rMS-RPBEl predicts that monoclinic MnTi2Se4 in C2/m, no. 12 (collinear up-up-down state) has a net magnetization of 0.14 μ_B/atom.
hybrid DFT (HSE06) gives cubic ordered Hf0.5Zr0.5Fe2 in F-43m, no. 216 a net magnetization of 1.31 μ_B/atom.
DFT (r2SCAN) predicts that tetragonal MnFePtNi9 in P4mm, no. 99 has a net magnetization of 1.11 μ_B/atom.
DFT (PBEsol) gives CaEuFe4Si4 in Cmmm (-1% biaxial strain in the (010) plane) a net magnetization of 0.92 μ_B/atom.
SOGGA gives tetragonal Mn3CoIn4 in P4/mmm, no. 123 a net magnetization of 1.03 μ_B/atom.
hybrid DFT (HSE06) gives orthorhombic Ni3Cu in Pmm2, no. 25 a net magnetization of 0.54 μ_B/atom.
DFT (PBEsol) gives orthorhombic Ta3W2Co in Cmmm, no. 65 (lattice fixed to that of Ta3W2Mo) a net magnetization of 0.16 μ_B/atom.
hybrid DFT (HSE06) gives rhombohedral Mn2MoN in R-3m, no. 166 (remark: not the ground state) a net magnetization of 1.39 μ_B/atom.
PBEsol+SOC predicts that tetragonal Cr2NiAu in P4/mmm, no. 123 has a net magnetization of 0.00 μ_B/atom.
r²SCAN+rVV10 predicts that monoclinic MnAt2 in C2/m, no. 12 has a net magnetization of 0.00 μ_B/atom.
hybrid DFT (HSE06) gives tetragonal SmB5C in P4mm, no. 99 a net magnetization of 0.85 μ_B/atom.
hybrid DFT (HSE06) gives rhombohedral BiFeO3 in R3c, no. 161 (+1.8% [0001]/[11-20] shear strain) a net magnetization of 0.00 μ_B/atom. In experiments on BiFeO3 (perovskite), the saturation moment per atom is 0.01 μB (in a saturating field, 5 K, weak ferromagnetism of canted antiferromagnet, epitaxial film, SQUID magnetometry).
DFT (r2SCAN) predicts that full-Heusler ZrCo2Ga (-2% isotropic strain within the (001) plane) has a net magnetization of 0.26 μ_B/atom.
DFT (PBEsol) gives L21 NbCo2Al (under 8 GPa) (remark: doubtful: the smearing may have much effect on the result) a net magnetization of 0.49 μ_B/atom. As measured, NbCo2Al (Fm-3m) at ambient pressure has a saturation moment per atom of 0.338 μB (at 4.2 or 5 K).
DFT (r2SCAN) predicts that orthorhombic VZr2NbO8 in Cmm2, no. 35 has a net magnetization of 0.17 μ_B/atom.
DFT (r2SCAN) predicts that trigonal VMoSiC3 in P3m1, no. 156 has a net magnetization of 0.07 μ_B/atom.
rVV10 gives triclinic C30H15IN9 in P1, no. 1 (under 4 GPa) a net magnetization of 0.00 μ_B/atom.
LDA+U predicts that tetragonal Mg2GdCu in I4/mmm, no. 139 (lattice fixed to that of Mg2GdAg) has a net magnetization of 0.00 μ_B/atom.
DFT (r2SCAN) predicts that GdAlH6 in R-3m (on the lattice of PrAlH6) has a net magnetization of 0.88 μ_B/atom.
DFT (PBEsol) predicts that monoclinic BaTi2AlO6 in Cm, no. 8 (+2% [001] uniaxial strain, lateral dimensions fixed) has a net magnetization of 0.10 μ_B/atom.
DFT-LDA predicts that rhombohedral ScNiCr2O6 in R3, no. 146 (remark: not the ground state) has a net magnetization of 0.69 μ_B/atom.
DFT (r2SCAN) gives tetragonal Ti2Cu3 in P4/nmm, no. 129 (+1.2% isotropic strain within the (001) plane) a net magnetization of 0.08 μ_B/atom.
PBEsol+SOC predicts that rhombohedral GdOH in R-3m, no. 166 (biaxially strained by +3% in the (0001) plane, cell otherwise fixed) has a net magnetization of 2.32 μ_B/atom.
hybrid DFT (HSE06) gives tetragonal Ca2YFe3O8 in P4/mmm, no. 123 a net magnetization of 1.07 μ_B/atom.
r²SCAN+rVV10 predicts that rhombohedral MgCoSn2O6 in R3, no. 146 has a net magnetization of 0.30 μ_B/atom.
optPBE-vdW predicts that tetragonal ZnNiPd6 in P4/mmm, no. 123 has a net magnetization of 0.08 μ_B/atom.
DFT (r2SCAN) predicts that monoclinic Sc8VCu2 in C2/m, no. 12 has a net magnetization of 0.26 μ_B/atom.
MVS predicts that ferberite (FeWO4) in P2/c has a net magnetization of 0.67 μ_B/atom.
AM05 gives monoclinic Mn2RhSe4 in C2/m, no. 12 (collinear up-up-down state) a net magnetization of 0.30 μ_B/atom.
TM predicts that orthorhombic AgFeSnSe4 in Imma, no. 74 has a net magnetization of 0.14 μ_B/atom.
r²SCAN+SOC gives NpI3 in P63/m (remark: not the ground state) a net magnetization of 0.97 μ_B/atom.
hybrid DFT (HSE06) gives tetragonal FeRh4AuGa2 in P4/mmm, no. 123 (-1.5% isotropic strain within the (001) plane) a net magnetization of 0.59 μ_B/atom.